Calculated properties

| Crystal | Symmetry | Case | Functional | Remark | Result |
|---|---|---|---|---|---|
| amorphous Ga-Zn oxide (Ga:Zn = 2:1) | - | Zn atom (bonded to 4 O; 3.57 Å from the defect) at an O vacancy holding two H (charge 0; as two H on metals; the missing O was bonded to 2 Ga and 2 Zn; nearest metals Ga at 2.2 Å, Ga at 2.4 Å, Zn at 2.5 Å, Zn at 2.6 Å and Ga at 3.6 Å) | r2SCAN | such values missed their lab check; a learned potential made the glass | quadrupole coupling C_Q of ⁶⁷Zn 29.6 MHz; field-gradient asymmetry η 0.49 |
| aqueous species Mg(C2H7O7P2)(H2O)4⁺ | - | octahedral, singlet, ligand bound by 2 phosphoryl O, protonated at alcohol O and phosphoryl O ×3; ligand, in any protonation state: 1-hydroxyethane-1,1-diphosphonate | B3LYP-D4/C-PCM with 12 explicit outer waters | - | mean bond length from Mg to the ligand's phosphoryl O 2.045 Å; mean bond length from Mg to water 2.125 Å; number of hydrogen bonds donated to the outer waters 9; number of hydrogen bonds accepted from the outer waters 7 |
| WCl5 adsorbed on bare bixbyite In2O3(111) | - | coverage 0.56 per nm², reacted: split into WCl4 (on In and O) and Cl (on In), 1 W-Cl bond opened | RPBE-D3//r2SCAN+rVV10 | not checked against measurements; other products may be lower | reactive adsorption energy from the gas (negative if exothermic) -2.92 eV |
| the gas-phase oxidative addition NbCp(CO)3 + CH3CH2I → Nb(C2H5)CpI(CO)3 | - | - | ωB97X-D3(BJ) | - | activation entropy at 298 K and 1 bar (from separated reactants, singlet path) -185.1 J/(mol K); zero-point contribution to the activation enthalpy (from separated reactants, singlet path) -0.1 kJ/mol |
| (001)-oriented anatase TiO2 after surface hydroxylation (4.7 × 10¹⁴ terminal OH groups/cm²) | - | C atom (in C2H4O; bonded to 3 H and C) of reacted MeCHO (turned into C2H5O2 (with OH from the slab, on Ti)), adsorbed at a surface density of 0.78 × 10¹⁴ per cm² | HSE06 ΔSCF on r2SCAN+rVV10 geometries | not checked against measurements; the real surface's full reconstruction is left out; other products may be lower | core-level C 1s binding-energy shift (relative to C bonded to 3 H and C in gaseous MeCHO) -1.35 eV |
| a vacancy of O at the 180° domain wall on (010) in polar orthorhombic (Pca21) HfO2 | - | with the tetragonal pattern kept and the polar layers in register, at -2% biaxial strain across the polar axis, charge +2, defect at (0.25, 0.75, 0.25) of the non-polar parent's cell, 3-fold O site, one defect per 52 Å² of wall | LDA on r2SCAN+rVV10 geometries | not checked against measurements; the two domains differ here, though by symmetry they shouldn't; the periodic cell distorts the wall's potential step; the wall slides freely from some places; the wall is held partway through a step, so it depends on the defects' spacing; uncorrected for its images' field, which can attract the wall | binding energy to the wall (positive if they attract) 0.884 eV |
| non-crystalline In–Ga–Zn oxide with [In]:[Ga]:[Zn] = 2:3:1 | - | In atom (neighbours O at 2.06, 2.13, 2.13 and 2.18 Å; nearest metal Ga at 3.11 Å; 2.47 Å from the defect) at an O vacancy holding one H (charge 0; as H on metal; the missing O was bonded to 2 In and 2 Ga; nearest metals Ga at 2.0 Å, Ga at 2.0 Å, In at 2.5 Å, In at 2.5 Å and In at 3.5 Å) | LAK on r2SCAN geometries | not checked against measurements; a learned potential made the glass; the isotropic part lacks core polarization; this form is never the stable one in HSE06 | isotropic ¹¹⁵In hyperfine coupling 94.0 MHz; principal ¹¹⁵In hyperfine value (smallest in size) 75.0 MHz; principal ¹¹⁵In hyperfine value (middle in size) 78.0 MHz; principal ¹¹⁵In hyperfine value (largest in size) 130 MHz |
| F_O in low-density a-InGaZnO4 (4.75 g/cm³) | - | oxygen position formerly bound to two gallium atoms at 1.84 and 2.02 Å, indium at 2.25 Å and zinc at 2.35 Å | DD-PBE0 | a learned potential made the glass; not checked against measurements; one site in one model | Fermi level, counted upwards from the conduction band minimum, at which the ion takes two electrons and parts into a neutral O vacancy and a distant ion (charge +1) -0.07 eV |
| alpha-Al2O3 | R-3c | N on O's site next to Zn on Al's site, charge 0, spin 1, about C1 symmetry | r2SCAN on HSE06 geometries | - | net spin on all the Al atoms 0.02 electrons; net spin on all the N atoms 1.48 electrons; net spin on all the O atoms 0.45 electrons; net spin on all the Zn atoms 0.05 electrons |
| step CHCHCHCHC* → CHCHCHC* + CH* on the (001) surface of η2-CuAl (b < c < a) with Al/Cu termination | - | - | r2SCAN+rVV10//rev-vdW-DF2 | the same calculation in rev-vdW-DF2 missed its lab check | activation barrier from the adsorbed reactant 1.64 eV |
| amorphous indium zinc oxide with an atomic In:Zn ratio of 2:1 | - | O atom (bonded to 4 In; 2.60 Å from the defect) at interstitial H (charge +1; as a hydroxyl; nearest metals Zn at 2.3 Å, In at 2.6 Å, In at 2.7 Å, In at 2.7 Å and In at 2.8 Å) | r2SCAN | not checked against measurements; a learned potential made the glass; the structure isn't a minimum in HSE06; without the cell's charged background, about 0.2 eV higher per unit of positive charge; with the core hole its sign may differ | initial-state O 1s binding-energy shift (relative to its element's mean in the defect-free film) -0.19 eV; initial-state O 1s binding-energy shift (relative to the same atom without the defect) 0.05 eV |
| Si–H bond oxidation in SiF3-H by aqueous H2SO5 | - | nonconcerted oxidation, 3 additional explicit H₂O, 1 M preformed etchant complex | ωB97M-V/SMD//B3LYP-D4 | this method missed its lab check | Gibbs energy barrier at 25 °C (largest rise from the reactants or any minimum reached first) 103.5 kJ/mol; log10 of the Eyring rate per bond in s⁻¹ (25 °C, 1 mol/L of preassociated etchant) -5.3 |
| HfZrO4 | Pc, monoclinic | H–La defect pair (H_i–La_Zr), polar orthorhombic phase, Hf and Zr in alternate (001) planes, charge -2, atom: O with 2 Hf at 2.05 to 2.28 Å, 1 Zr at 2.17 Å, 1 La at 2.32 Å and 2 O at 2.37 to 2.38 Å, 2.3 Å from the defect | HSE06 ΔSCF on r2SCAN geometries | such values missed their lab check | core-level O 1s binding-energy shift (relative to the same site in the perfect crystal) -0.36 eV; core-level O 1s binding-energy shift (relative to the mean over O's sites in the perfect crystal) -0.60 eV |
| non-crystalline In–Ga–Zn oxide with [In]:[Ga]:[Zn] = 5:1:3 | - | O atom (bonded to 3 In and 1 Zn; 2.89 Å from the defect) at an O vacancy holding one H (charge +1; as H on metal; the missing O was bonded to 2 In and 2 Zn; nearest metals Zn at 1.8 Å, In at 2.2 Å, In at 2.2 Å, Zn at 2.9 Å and Zn at 3.5 Å) | r2SCAN | such values missed their lab check; a learned potential made the glass | quadrupole coupling C_Q of ¹⁷O -2.12 MHz; field-gradient asymmetry η 0.11 |
| bare Ir(111) | - | band of the umbrella of CH3 bonded to C (2 modes per cell) at the reacting site after the step ZnEt* → Zn* + Et* (earlier: ZnEt2 dissociates at its bond to Et), 1.0 nm² cell | rev-vdW-DF2 | such values missed their lab check in r2SCAN+rVV10; the product may have lower forms | harmonic wavenumber (intensity-weighted mean) 1335 cm-1 |
| rutile GeO2 | P4_2/mnm, tetragonal | Ag hopping between interstitial positions, path: the lowest for long-range travel along one line, charge +1 | HSE06 | a rival form or path lies close; not checked against measurements | migration volume (positive if pressure raises the barrier) 1.3 Å³; slope of the migration barrier with tensile biaxial strain in the (001) plane -36 meV/%; slope of the migration barrier with tensile strain under uniaxial stress along [100] (minimum over orientations) -56 meV/%; slope of the migration barrier with tensile strain under uniaxial stress along [100] (maximum over orientations) 36 meV/% |